First-principles data

amorphous In-Zn oxide (In:Zn = 5:1), In atom (neighbours O at 2.12, 2.15, 2.20, 2.21 and 2.30 Å; nearest metal In at 3.16 Å; 3.34 Å from the defect) at an O vacancy (charge +2; the missing O was bonded to 3 In; nearest metals In at 2.0 Å, In at 2.3 Å, In at 2.7 Å, In at 3.2 Å and In at 3.3 Å)
functional: HSE06 ΔSCF on r2SCAN geometries
remark: not checked against measurements; a learned potential made the glass; without the cell's charged background, about 0.2 eV higher per unit of positive charge
indium 3d core-level binding energy minus its mean value in the film without defects: 0.55 eV

Cu in place of one Sc atom 4.8 Å below the Sc-terminated ScSi(010) surface, axes c < a < b, Cu relaxes off the site
functional: BEEF-vdW on rescaled rev-vdW-DF2 geometries
remark: the same calculation in rev-vdW-DF2 missed its lab check on pure metals; run without spin, though it may be magnetic
energy to replace one scandium atom with copper using the elemental solids as reservoirs: 2.59 eV

monoclinic zirconium oxide in P21/c, No. 14, carbon–hydrogen defect pair (C_O–H_i), in its lowest form at each charge
functional: r²SCAN
remark: not checked against measurements
relaxation volume in charge state -1 with the Fermi level at the valence band maximum: 8.8 Å^3
relaxation volume for q = -1, EF at the CBM: 8.6 Å^3
formation energy shift per percent of tensile biaxial (001) strain, q = -1, at EF = EV: -118 meV/%
∂E_form/∂ε for [100] uniaxial loading with free lateral relaxation, tensile strain positive, charge -1, Fermi energy at the VBM: -76 meV/%

Ru(0001) (clean surface), reaction [C6H15O3Si]* + Ru(chd)(CO)3 → [C6H15O3Si]Ru(chd)(CO)2* + CO (Ru(chd)(CO)3 = tricarbonyl(1,3-cyclohexadiene)ruthenium) at a full inhibitor layer of trimethoxy(propyl)silane (bound by Si(nPr)(OMe)3 → SiC6H15O3* + ½ H2; 1.9 per nm²), 1.57 nm² cell, gas at 10 Pa
functional: transition-state theory on optB88-vdW//r2SCAN+rVV10
remark: not checked against measurements; with estimated vibrations
log₁₀ of the net reaction rate per surface site (s⁻¹) at 150 °C, side reactions ignored: -16.9
log₁₀ of the net reaction rate per surface site (s⁻¹) at 250 °C, side reactions ignored: -14.5
log₁₀ of the net reaction rate per surface site (s⁻¹) at 350 °C, side reactions ignored: -12.7

SiGe (F-43m) at 6.25% Sb occupancy of the Ge site (1.5×10²¹ Sb atoms per cm³), ordered alloy, periodic array of neutral dopants, at the undoped r2SCAN lattice, no spin-orbit coupling
functional: LAK on r2SCAN geometries
remark: the same calculation in HSE06 missed its lab check; the sampled k-points may miss some valleys
m*e,opt of the undoped host at matched carrier density with jellium compensation: 0.406 m_e
unscreened ħω_p (undoped host, same electron count, jellium background): 2.23 eV

F atom loss from gaseous CHF2CH2 to form C2H3F, parent molecule: 2,2-difluoroethyl radical
functional: B2GP-PLYP-D3(BJ)//ωB97X-D3(BJ)
remark: not checked against measurements
bond strength (BDE, 0 K): 2.25 eV

In-Ga-Zn oxide (amorphous, 3:1:1 metal atomic ratio), In atom (neighbours O at 2.08, 2.09, 2.24 and 2.37 Å; nearest metal Ga at 3.11 Å; 1.89 Å from the defect) with the most spin in its sphere at an O vacancy (charge +1; the missing O was bonded to 3 In and 1 Ga; nearest metals In at 1.9 Å, Ga at 2.0 Å, In at 2.7 Å, In at 2.7 Å and In at 3.6 Å)
functional: LAK on r2SCAN geometries
remark: a learned potential made the glass; this form is never the stable one in HSE06
spin-up minus spin-down s-electron count in the atomic PAW sphere: 0.080 electrons
p-projected spin density integrated over the atomic PAW sphere: 0.074 electrons
d component of the site-projected spin magnetisation (PAW sphere): 0.005 electrons

the reaction TiCpCl3* → Ti(cyclo[CCHCHCHCH])Cl3* + H* on Si-terminated C49-TiSi2(021) (axes a < c < b)
functional: rev-vdW-DF2
remark: this method missed its lab check; further bonds break past the saddle
forward barrier Ea,fwd, referenced to the adsorbed reactant: 0.85 eV
TS energy vs. gas-phase reactant: 0.36 eV

amorphous Si3N4 with 4.3×10¹⁴ cm⁻² NH2 and 4.3×10¹⁴ cm⁻² NH, reaction N-H* + Hf(MeCp)2Me(OMe) → N-Hf(MeCp)2Me* + MeOH (Hf(MeCp)2Me(OMe) = methoxo(methyl)bis(methylcyclopentadienyl)hafnium) at a full inhibitor layer of butanal (bound by butanal → C4H8O*; 0.9 per nm²), 1.16 nm² cell, gas at 10 Pa
functional: transition-state theory on r2SCAN+rVV10
remark: not checked against measurements; its edge-sharing tetrahedra may be unusually reactive; one patch of a glass that a learned potential made; the slab has a lower form; with estimated vibrations
log10(ν / s⁻¹) of the reaction out of the adsorbed state at 250 °C: 10.5
log10 k_fwd (k_fwd in s⁻¹, adsorbed reactant) at 250 °C: -0.5

β-Sn symmetric tilt GB (rotation axis [1-10], GB plane (332))
functional: r²SCAN
remark: not checked against measurements; r2SCAN puts another bulk phase lower
separation work: 0.88 J/m²

Σ9 (221)[1-10] symmetric tilt grain boundary in bcc W
functional: RPBE
remark: the same calculation in r2SCAN missed its lab check
excess energy of the grain boundary per unit area: 2.574 J/m²

a free-standing (111) film of 5 cation layers cut from polar orthorhombic (Pca21) Hf0.5Zr0.5O2, polar axis c, Hf and Zr in alternate planes, with 1 × (Cl⁻ added on the positive face and H⁺ added on the negative face) per 45 Å² cell
functional: r2SCAN+rVV10
remark: not checked against measurements
surface energy (mean of both faces, relative to the crystal and free HCl at 0 K): 1.16 J/m²
excess energy over the bulk monoclinic (P21/c) polymorph and free HCl molecules at 0 K: 368.4 meV per cation
polymorph energy of the bulk from which the slab was cut, measured from the monoclinic (P21/c) bulk: 38.7 meV per cation
reaction energy relative to the bare film per pair of charges added to the surfaces, with uptake of HCl (negative if favorable): -2.825 eV

clean Si(100)-p(2×2) surface with asymmetric dimers, F atom (in FS; bonded to S) of reacted SF4 (split into FS (on Si) and 3 × F (on Si)), coverage 0.85 per nm²
functional: PBEsol ΔSCF on r2SCAN+rVV10 geometries
remark: its lab check passed, but had no case like this; other products may be lower; less sure, as electrons probably drifted into a level that the hole pulls down
fluorine 1s ionisation energy referred to the adsorbate-free surface's vacuum level after calibration against a single measured line: 689.88 eV

gas-phase dissociation MoO2(NEtMe)⁻ → MoO(NEtMe) + O⁻
functional: ωB97M-V//ωB97X-D3(BJ)
remark: not checked against measurements
dissociation energy at 0 K: 6.65 eV

bare wurtzite ZnO(10-10), ordered monolayer of the thiol C10H5F17S (R-SH → RS* + H*, R = 1H,1H,2H,2H-perfluorodecyl, H* on a surface anion), 1.99 molecules per nm², 1 per cell
functional: BEEF-vdW on rev-vdW-DF2 geometries
remark: not checked against measurements
monolayer formation energy per molecule from the uncoated substrate and the vapor (negative values favorable): -2.57 eV

CH4 on free-standing monolayer MoS2 with 1/16 of the top-layer S atoms removed, coverage 0.72 per nm², intact
functional: r2SCAN+rVV10
Q_Bader(adsorbate), net: -0.01 e
adsorption-induced change in vacuum level, ΔE_vac: -0.01 eV